α-cristobalite SiO₂(101) with 4.9 Q³ silanols/nm², surface O atom (bonded to H and Si, and to Hf of the adsorbate; 0.1 Å above the adsorbate-free surface's top heavy atom) beside the adsorbed product of the step O-Hf(C5H5)(NMe2)2* + H → O-Hf(C5H5)(NMe2)* + HNMe2 (earlier: HfCp(NMe2)3 binds at O-H and loses NMe2 as HNMe2), 0.61 nm⁻² coverage
functional: PBEsol ΔSCF on r²SCAN+rVV10 geometries
remark: its lab check passed, but had no case like this; the product may have lower forms; less sure, as electrons probably drifted into a level that the hole pulls down
O 1s binding energy (referenced to the vacuum level of the adsorbate-free surface, calibrated to one measured line): 538.98 eV
O 1s chemical shift referenced to the substrate's own O 1s line: 1.04 eV

hydroxylated (1̄11) face of monoclinic-phase HfO₂ bearing 2.3 terminal and 2.3 bridging OH groups per square nanometer, surface O atom (bonded to H and Hf, and to Hf of the adsorbate; donating an H bond to Br; 0.1 Å above the adsorbate-free surface's top heavy atom) beside reacted HfBr4 (split into Br3Hf (on Hf and O) and Br (on Hf)), 0.76 nm⁻² coverage
functional: PBEsol ΔSCF on r²SCAN+rVV10 geometries
remark: its lab check passed, but had no case like this; other products may be lower
O 1s binding energy (referenced to the vacuum level of the adsorbate-free surface, calibrated to one measured line): 536.68 eV
O 1s chemical shift referenced to the substrate's own O 1s line: 1.33 eV